Computed values

At the detailed balance with unit sticking on optB88-vdW//rev-vdW-DF2 level, the CH3CH(CH3)NCCH2 adsorbate on the Ni/Si-terminated NiSi(111) facet (remark: the same calculation in rev-vdW-DF2 missed its lab check on binding energies) shows a log10(k_des/s⁻¹) at 200 °C of -8.2, a log10(k_des/s⁻¹) at 300 °C of -3.3 and a log10(k_des/s⁻¹) at 400 °C of 0.0.
According to rev-vdW-DF2//r²SCAN+rVV10, the reaction [C5H5N]H* + Ru(EtCp)2 → [C5H5N]Ru(EtCp)* + EtCpH (Ru(EtCp)2 = bis(ethylcyclopentadienyl)ruthenium) at a full inhibitor layer of pyridine (bound by pyridine + H* → C5H6N*; 1.4 per nm²) on amorphous TiO2 with 4.1×10¹⁴ OH/cm² (1.46 nm² supercell) (remark: not checked against measurements; one patch of a glass that a learned potential made; the reference layer relaxed to a lower form) has a transition-state energy relative to the separated reactants of 1.76 eV, an activation barrier relative to the adsorbed state of 2.59 eV, a ΔE_r for forming the adsorbed products from the non-interacting reactants of 0.12 eV and an E(separated products) − E(separated reactants) of 0.80 eV.
At the r²SCAN molecular dynamics level, the recoil ejection of SiH2 from the surface of H-terminated Si(100)-(2×1) (one H per dimer atom) after addition of 1.7 HCl per nm² (single 6.457 eV recoil event, entire SiH2 fragment knocked perpendicularly away from the surface, initially held by 2 Si–Si bonds with its Si atom 1.82 Å lower than the highest atom, lateral cell area 1.18 nm², 0 K) shows a normal kinetic energy of SiH2 at 206.84 fs of 0.08 eV and a normal kinetic energy of SiH2 at 284.62 fs of 0.05 eV.
According to r²SCAN + Boltzmann transport with a constant relaxation time, PtHg4 (space group Im-3m, no. 229) (r²SCAN geometry) (remark: this method missed its lab check on Hall coefficients for a constant mean free path) has a low-field ordinary Hall constant at 295 K (positive if hole-like) of 21.5 ×10⁻¹⁰ m³/C.
According to PBEsol with a finer k-mesh on r²SCAN+rVV10 geometries, a shorted capacitor of wurtzite AlN (0001) between Ag(110) electrodes (8 cation planes thick, fcc Ag strained to fit the film, abrupt single-domain model) (remark: the same calculation in r2SCAN+rVV10 missed its lab check; the electrode is strained by up to 7.0%; an electrode reconstructed; includes any change in the interface's bonding) has an n-type SBH difference between polarization states (away from minus toward the electrode) of 1.29 eV.
According to r²SCAN ΔSCF on HSE06 geometries, a C atom (bonded to 1 H at 1.09 Å and 3 C at 1.63 to 1.65 Å; 1.5 Å from the defect's centre; 0.9 Å into the 4H-SiC from the interface at the Si face (0001) of 4H-SiC) at a regular C-C bond with added H (charge +1; 0.2 Å into the 4H-SiC from the interface at the Si face (0001) of 4H-SiC) in a stack of model 4 of the polar SiO2/4H-SiC interfaces (remark: atoms' shifts narrowly missed their lab check; one small model of the interface; the passivant doesn't stay bonded at the defect) has a C 1s binding energy shift with respect to the average in the interior of defect-free 4H-SiC of 3.30 eV.
According to RPBE at r²SCAN's lattice, the C_O defect in rutile SnO2 (defect charge +2, C1 point symmetry) has a ⟨d(C–O)⟩ over 2 O neighbors of the defect C of 1.297 Å.
According to r²SCAN+rVV10//rev-vdW-DF2, Al(CH3)3Cl(ads) → Al(CH3)2Cl(ads) + CH3(ads) on mixed-terminated (Al/Rh) RhAl(110) (remark: the same calculation in rev-vdW-DF2 missed its lab check; a pose with a barely broken bond is lower) has an intrinsic activation energy of the surface step, from the adsorbed reactant of 0.19 eV.
At the scalar-relativistic Hartree-Fock level, the isolated neutral Cu–Ba diatomic system (lowest state found, referenced to the free atoms) (remark: not checked against measurements) shows a V(r = 0.3 Å) of 9655.8 eV, a V(r = 0.35 Å) of 6502.0 eV, a V(r = 0.4 Å) of 4562.6 eV, a V(r = 0.45 Å) of 3203.6 eV, a V(r = 0.5 Å) of 2292.4 eV and a V(r = 0.6 Å) of 1268.4 eV.
According to rev-vdW-DF2, adsorbed Ta(CH3C(CH2)CH3)(CH3)3Cl on the aluminum-terminated (110) surface of Al3Ta has a shortest Ta-Al distance (adsorbate Ta, surface Al) of 2.78 Å, a shortest C-Al distance (adsorbate C, surface Al) of 2.06 Å, a shortest H-Al distance (adsorbate H, surface Al) of 2.00 Å, a shortest Cl-Al distance (adsorbate Cl, surface Al) of 2.30 Å, a longest intra-adsorbate Ta-C bond length of 2.57 Å and a Ta–H bond distance in the adsorbate of 2.15 Å.
At the DD-PBE0 on HSE06 geometries level, As on N's site in wurtzite AlN (space group P63mc) (charge +1, spin 1/2, about C3v symmetry, nucleus: Al with 4 N at 1.86 to 1.93 Å, 4.77 Å from the atom with the most spin, mean of 3 alike) shows a N↑ − N↓ in the atom's Voronoi cell of 0.006 electrons.
At the HSE06 on r²SCAN+rVV10 geometries level, rock salt Al0.75Sc0.25N with Zn on 18.8% of the cation sites and compensating vacancies on 6.25% of the N sites (stress-free, one quasi-random Al27Sc12Zn9N45 cell) (remark: the same calculation in r2SCAN+rVV10 missed its lab check) shows a relative energy with respect to the wurtzite phase of 106.8 meV per formula unit.
At the ωB97M-V//ωB97X-D3(BJ) level, the gas-phase dissociation Ir(acac)2⁻ → Ir(acac) + acac⁻ (acac: acetylacetonato) (remark: not checked against measurements) shows a dissociation energy at 0 K of 3.30 eV.
According to DFT-r2SCAN, Au impurity at the coincidence interface of (111)-oriented Cu and (0001)-oriented Ru (lowest-energy site, 1 solute per 0.72 nm², 13:12 coincidence of surface cells, 16.1° rotation, Ru strained -2.7% and -2.7%) (remark: an idealized interface, with no sites tried inside the Ru) has a smallest Au-Cu spacing around the Au solute of 2.56 Å, a Bader charge of solute Au of -0.58 e and a Voronoi cell volume of the Au solute of 12.4 Å^3.
According to PBE0-D3(BJ)//ωB97X-D3(BJ), gaseous MoI4 (name: molybdenum tetraiodide) (remark: the singlet is spin-contaminated, so the true gap is probably about twice this) has an electronic energy of the singlet state with respect to the triplet state of 0.34 eV.
At the r²SCAN ΔSCF level, a Ga atom (neighbours O at 1.80, 1.81, 1.86 and 1.93 Å; nearest metal Ga at 2.98 Å) in amorphous In-Ga-Zn oxide (In:Ga:Zn = 1:4:1) (defect-free, quenched sample 2) (remark: not checked against measurements; a learned potential made the glass) shows a gallium 2p core-level binding energy minus its mean value in the film without defects of 0.01 eV.
At the transition-state theory on HSE06-D3(BJ)//r²SCAN+rVV10 level, the reaction N-H* + Ru(EtCp)2 → N-Ru(EtCp)* + EtCpH (Ru(EtCp)2 = bis(ethylcyclopentadienyl)ruthenium) at a full inhibitor layer of acetic acid (bound by AcOH + NH2* → C2H3O2* + NH3; 4.3 per nm²), less one molecule per cell, on amorphous Si3N4 with surface densities of 4.3 NH2 and 4.3 NH per nm² (10 Pa gas pressure, 1.16 nm² cell) (remark: not checked against measurements; its edge-sharing tetrahedra may be unusually reactive; one patch of a glass that a learned potential made; the separated products may be too high; the slab has a lower form; with estimated vibrations) shows an activation energy from the local Arrhenius slope for gaseous product desorption at 250 °C of 1.09 eV and a log10 k_des (k_des in s⁻¹) for the gaseous product at 250 °C of 7.9.
According to DFT-r2SCAN, an O vacancy in amorphous In-Zn oxide (In:Zn = 1:5) (150-atom sample no. 3, Fermi level at the conduction band minimum, against ½O2) (remark: a learned potential made the glass; not checked against measurements; corrected for the glass's own relaxation; a lower path may be missing) has an E_form,min + E_mig (long-range), charge +2 of 2.91 eV.
According to ωB97M-V//ωB97X-D3(BJ), the gas-phase dissociation SnMe3F⁻ → SnMe2F + CH3⁻ (remark: not checked against measurements; the ion is at best metastable; a dipole-bound anion wouldn't show in this basis) has a dissociation energy at 0 K of 2.71 eV.
At the DFT-r2SCAN level, the Cl_i defect in Si2CN4 (space group Aea2, no. 41) shows a Bader charge on Cl for defect charge state q = +1 of 0.05 e, a Bader charge on Cl for defect charge state q = 0 of -0.33 e and a Bader charge on Cl for defect charge state q = -1 of -0.44 e.
According to HSE06 ΔSCF on r²SCAN geometries, Mo on Ge's site in rutile GeO2 (space group P42/mnm) (charge +2, atom: O with 1 Mo at 1.85 Å and 2 Ge at 1.94 to 2.04 Å, 1.8 Å from the defect) (remark: such values missed their lab check) has an O 1s core-level shift relative to the perfect crystal of 1.18 eV.
At the rev-vdW-DF2 level, WSe2 (5 ML, layer sequence AbA BcB AbA BcB AbA) (stacking listed bottom to top, anions in uppercase) (remark: not checked against measurements) shows a vertical distance between the adjacent surface atomic planes of layers 1 and 2, counted from the bottom of 3.184 Å, a vertical distance between the adjacent surface atomic planes of layers 2 and 3, counted from the bottom of 3.186 Å, a vertical distance between the adjacent surface atomic planes of layers 3 and 4, counted from the bottom of 3.186 Å and a vertical distance between the adjacent surface atomic planes of layers 4 and 5, counted from the bottom of 3.184 Å.
At the a collision-limit estimate on r²SCAN-D4//PBE0-D3(BJ) level, the gas-phase reaction BiMe2(OEt) → BiMe2 + OEt (remark: not checked against measurements) shows an upper limit of log10 k∞ (k∞ in s⁻¹) at 200 °C of -6.4, an upper limit of log10 k∞ (k∞ in s⁻¹) at 300 °C of -1.9 and an upper limit of log10 k∞ (k∞ in s⁻¹) at 400 °C of 1.3.
According to LC-ωPBE-D3(BJ)/SMD//B3LYP-D4 with no outer waters and a literature proton hydration energy, the dissociation step [Co(C2H7O7P2)(H2O)4]⁺ = [Co(C2H6O7P2)(H2O)4] + H⁺ (aqueous) (ligand, in any protonation state: 1-hydroxyethane-1,1-diphosphonate) (remark: the same calculation in ωB97M-V/SMD missed its lab check; the method's mean absolute error on like measurements is 4.1 log units) has a dissociation constant (pKa, 25 °C) of -0.8.
According to r²SCAN + spin-orbit coupling, La3B2N4 (space group Immm, no. 71) (relaxed using the r2SCAN functional, a the shortest axis and c the longest) has an areal ballistic conductance for transport normal to the (111) plane of 0.190 ×10¹⁵ S/m².
According to r²SCAN+rVV10, the reaction Si-N + HBr → Si-Br + H-N of one molecule with one Si-N bond in amorphous SiCN:H dielectric whose H atomic fraction is 39% (represented by Si36N22C28H54) (one typical 1.77 Å Si–N bond, bonded neighbours: 1 N and 3 C for the target Si, 3 Si for the outgoing N, whose back-bonds lie at 113° and 119° to the bond) (remark: this method missed its lab check on reaction energies; the glass is a bond-switching model) has a G(products) − G(reactants) at 25 °C with each gas at 1 bar of 1.36 eV, a G(products) − G(reactants) at 400 °C with each gas at 1 bar of 1.93 eV and a G(products) − G(reactants) at 900 °C with each gas at 1 bar of 2.66 eV.
According to ωB97X-D3(BJ), the gas-phase reaction Ru(chd)(CO)2 + SiH(OSiH3)3 → RuH(Si(OSiH3)3)(chd)(CO)2 (second reactant: a molecular model of a hydride; surface modeled: silica; chd: 1,3-cyclohexadiene) (remark: the bond is only partly broken in the product) has a Hirshfeld charge on Ru in the product of 0.26 e.
According to B2GP-PLYP-D3(BJ)//ωB97X-D3(BJ), ZrClI → ZrCl + I (gas phase) (remark: not checked against measurements; a ground state's spin is unsure) has a bond dissociation energy at 0 K of 4.09 eV.
According to scalar-relativistic r²SCAN, the isolated neutral Ga–W diatomic system (lowest-energy state found, separate α and β spatial orbitals) has a net unpaired electron count at an internuclear distance of 0.35 Å of 1, a net unpaired electron count at an internuclear distance of 0.4 Å of 1, a net unpaired electron count at an internuclear distance of 0.45 Å of 1, a net unpaired electron count at an internuclear distance of 0.5 Å of 1, a net unpaired electron count at an internuclear distance of 0.6 Å of 1 and a net unpaired electron count at an internuclear distance of 0.7 Å of 1.
At the DFT-r2SCAN level, chlorine impurity at the CSL Σ9 (221)[1-10] symmetric tilt boundary in fcc iridium (most open Ir substitutional site, solute coverage 1/0.89 nm⁻²) (remark: this method missed its lab check) shows a segregation energy from substitutional solution in bulk iridium (negative when the solute is bound) of -1.86 eV.
According to r²SCAN+rVV10//rev-vdW-DF2, adsorbed N2O on Ru(0001) (remark: the same calculation in rev-vdW-DF2 missed its lab check on binding energies; some starts fell apart, so it may be short-lived) has a ΔG of adsorption at 200 °C and a pressure of 10 Pa, harmonic adsorbate model of -0.29 eV, a ΔG of adsorption at 300 °C and a pressure of 10 Pa, harmonic adsorbate model of -0.03 eV and a ΔG of adsorption at 400 °C and a pressure of 10 Pa, harmonic adsorbate model of 0.22 eV.
At the r²SCAN+rVV10 level, polar Pca2₁ orthorhombic Hf0.5Zr0.5O2 (+2% biaxially strained (111) film, disorder represented by a single Hf16Zr16O64 SQS, concerted polarization flip, polar and spacer layers exchanging roles) (remark: this method missed its lab check; another path to the same state is lower; real films switch at far lower fields) shows a homogeneous-switching coercive field from the path's steepest slope, forward of 14.4 MV/cm and an intrinsic switching field from the maximum slope of the energy path, backward of 14.4 MV/cm.